Crystal	Case	Functional	Largest on-site spin moment [μ_B]
CrPd2O6	2D form	PBEsol+U	2.179